| compound | space group | theory | result |
|---|---|---|---|
| CsRb₂HfBr₈ | P2/m, monoclinic | r2SCAN+rVV10 | field gradient Vzz (Cs) 2.80 ×10²¹ V/m²; field gradient's asymmetry (Cs) 0.14; quadrupole coupling size (Cs) 0.232 MHz; highest NQR line (Cs) 0.050 MHz; field gradient Vzz (Rb) -2.70 ×10²¹ V/m²; field gradient's asymmetry (Rb) 0.19 |
| Sr2Mn2OSe2F2 | I4/mmm | DFT-r2SCAN | bulk over shear modulus 1.84; longitudinal sound speed 4.84 km/s; transverse sound speed 2.72 km/s; mean sound speed 3.02 km/s; Debye temperature 344 K; minimum lattice thermal conductivity 0.83 W/(m K) |
| Ca₂GaN | Cmcm, orthorhombic | DFT-r2SCAN | quadrupole coupling size (N) 0.398 MHz; highest NQR line (N) 0.315 MHz |
| RaBrCl | Pnma | r2SCAN+rVV10 shifted to the HSE06 gap | refractive index at 589 nm (along a) 1.85; refractive index at 589 nm (along b) 1.86; refractive index at 589 nm (along c) 1.86 |
| KAu(SO₄)₂ | P1̄, triclinic | DFT-r2SCAN | formation energy -1.32 eV per atom |
| Ba₂LuAuO₆ | Fm3̄m, cubic | DFT-r2SCAN | volume 14.4 Å³ per atom |
| Ca₂Pd₅SnGe₂ | P4/mbm, tetragonal | DFT-r2SCAN | mean Bader charge (Ca) 1.41 e; mean Bader charge (Pd) -0.64 e; mean Bader charge (Sn) 0.44 e; mean Bader charge (Ge) -0.02 e |
| ordered BaSn₀.₅Ge₁.₅ | Fmmm, orthorhombic | DFT-r2SCAN | electrons per atom (filled shells, Ba 5p) 6.0; band centre from the Fermi level (filled shells, Ba 5p) -13.83 eV; electrons per atom (filled shells, Sn 5s) 1.6; band centre from the Fermi level (filled shells, Sn 5s) -7.07 eV; electrons per atom (filled shells, Sn 5p) 3.1; band centre from the Fermi level (filled shells, Sn 5p) -2.35 eV |
| CeMn₂Si₂ | I4/mmm, tetragonal | DFT-r2SCAN | mean Bader charge (Ce) 1.46 e; mean Bader charge (Mn) 0.33 e; mean Bader charge (Si) -1.07 e |
| Pd₆PtIn | C2/m, monoclinic | DFT-r2SCAN | field gradient Vzz (In) 0.32 ×10²¹ V/m²; field gradient's asymmetry (In) 0.16; quadrupole coupling size (In) 6.04 MHz; highest NQR line (In) 1.00 MHz |
| V2Ni4Pt3 | C2/m | DFT-r2SCAN | resistivity times mean free path along worst axis 20.5 ×10⁻¹⁶ Ω m² |
| Zr₄PdZn | I422, tetragonal | DFT-r2SCAN | reflectance (450 nm) 52 %; reflectance (550 nm) 58 %; reflectance (633 nm) 62 %; reflectance (650 nm) 63 % |